[RPBE//rev-vdW-DF2] reaction Mo(CH2CHCH2)4(g) + (CH3)3CNH2(g) → Mo(s) + 14/3 CH3CHCH2(g) + CH3CN(g) (remark: this method missed its lab check, putting depositions too far uphill): electronic reaction energy = -1.17 eV, reaction free energy with each gas at 1 bar (200 °C) = -4.99 eV, reaction free energy with each gas at 1 bar (300 °C) = -5.72 eV, reaction free energy with each gas at 1 bar (400 °C) = -6.44 eV
[optB88-vdW//rev-vdW-DF2] the reaction IrCp(CO)2(g) + 1/2 CH3CH2OH(g) → Ir(s) + CpH(g) + 1/2 CH3CHO(g) + 2 CO(g) (remark: this method missed its lab check, putting depositions too far uphill): electronic reaction energy = 1.53 eV, reaction free energy with each gas at 1 bar (200 °C) = -0.05 eV, reaction free energy with each gas at 1 bar (300 °C) = -0.34 eV, reaction free energy with each gas at 1 bar (400 °C) = -0.63 eV